crystal; space group; case; method; magnetic moment [μB per atom]; measured
FeBr2; -; sheet, two layers, turned 180°, Br over Br; DFT (LDA); 1.33; -
HfVO4; Cmmm; 1 + 1 superlattice; LDA+U; 0.17; -
Fe2MnCoB4; Pm; 1 + 1 superlattice; DFT-PBE; 0.55; -
FePdPt2; P4/mmm; -; DFT-PBEsol; 1.08; -
CoI2; -; sheet, two layers, parallel, I over a deeper I; DFT-HSE06; 0.33; -
Mn3Fe3SnGe; P-6m2; 1 + 1 superlattice; DFT-PBEsol; 1.31; -
CuNi; P4/nmm; 2 + 2 superlattice; DFT-PBE; 0.18; -
Mn2CuCoSnGe; P-6m2; 1 + 1 superlattice; DFT (LDA); 1.16; -
VTe2; -; two-dimensional crystal, two layers, turned 180°, Te over a deeper Te; PBE+D3(BJ); 0.25; -
Fe2Co2PdPtNi2; R3m; 1 + 1 superlattice; DFT-r2SCAN; 1.45; -
CoCl2; -; two-dimensional crystal, two layers, parallel, Cl over Cl; LDA+U; 1.00; -
CeCuZnP2; P3m1; -; DFT (LDA); 0.18; -
CoPdNi2; P2/m; -; DFT-PBE; 0.87; -
Li2VSe2; Fmm2; -; SCAN; 0.60; -
Co; Fm-3m; -; DFT-r2SCAN; 1.85; saturation moment per atom 1.7 μB (close-packed cubic)
TiVCrN3; P-3m1; -; DFT-PBEsol; 0.34; -